CaAs<sub>2</sub> [Pnma, orthorhombic], (001) facet, 15.5 Å film by GGA-PBEsol => surface energy γ 0.75 J m-2
Sc6AlN7 [C2/m], (001) surface, 13.8 Å film by HSE => surface energy γ 1.96 J m-2
Zr<sub>5</sub>Mo [P4/mmm, tetragonal], (101) facet, 12.7 Å film by PET-MAD-S 1.6 (machine-learned potential) (remark: doubtful: the cells may differ in a second way, such as a distortion that only some of them made, so their differences needn't come from the stated change) => surface energy γ 2.02 J m-2
CaLa<sub>4</sub>Au<sub>5</sub> [P4/mmm, tetragonal], (101) facet, 10.8 Å film by HSE (remark: doubtful: it includes the strain energy of another functional's geometry) => surface energy γ 0.98 J m-2
half-Heusler TaIrGe, (110) facet, 6.3 Å film by GGA-PBEsol => surface energy γ 2.61 J m-2
MgSn5 [P-62m], (10-10) surface, 9.8 Å film by rev-vdW-DF2 (remark: doubtful: it includes the strain energy of another functional's geometry) => surface energy γ 0.46 J m-2
ZrMoSi [Pnma, orthorhombic], (100) facet, 6.9 Å film by BLYP (remark: doubtful: it includes the strain energy of another functional's geometry) => surface energy γ 2.35 J m-2
Cs<sub>2</sub>PoCl<sub>2</sub>Br<sub>4</sub> [I4/mmm, tetragonal], (101) facet, 18.8 Å film by SCAN+rVV10 (remark: doubtful: it includes the strain energy of another functional's geometry) => surface energy γ 0.12 J m-2
ordered Mg<sub>0.5</sub>Cd<sub>0.25</sub>Hg<sub>0.25</sub>Se [P3m1, trigonal], (11-20) facet, 10.7 Å film by r2SCAN+SOC (remark: doubtful: it includes the strain energy of another functional's geometry) => surface energy γ 0.36 J m-2
Mg<sub>2</sub>Y<sub>3</sub> [P4/mmm, tetragonal], (101) facet, 10.9 Å film by PET-MAD-S 1.6 (machine-learned potential) => surface energy γ 1.05 J m-2
ZrHgS<sub>2</sub> [C2/c, monoclinic], (100) facet, 6.2 Å film by BLYP (remark: doubtful: it includes the strain energy of another functional's geometry) => surface energy γ 0.25 J m-2
La<sub>2</sub>Pd<sub>2</sub>Sn [P4/mbm, tetragonal], (100) facet, 7.8 Å film by r²SCAN => surface energy γ 1.13 J m-2
MgCd<sub>2</sub>O<sub>3</sub> [Cc, monoclinic], (010) facet, 10.4 Å film by LDA (remark: doubtful: it includes the strain energy of another functional's geometry) => surface energy γ 1.18 J m-2
AgS<sub>2</sub> [Pa-3, cubic], (001) facet, 9.2 Å film by r²SCAN => surface energy γ 0.32 J m-2
Pb<sub>4</sub>GeTe<sub>5</sub> [R-3m, rhombohedral], (11-20) facet, 8.9 Å film by optB88-vdW (remark: doubtful: it includes the strain energy of another functional's geometry) => surface energy γ 0.38 J m-2
Cu<sub>2</sub>ZnBr<sub>4</sub> [I-42m, tetragonal], (101) facet, 5.0 Å film by MACE-MPA-0 (machine-learned potential) => surface energy γ 0.03 J m-2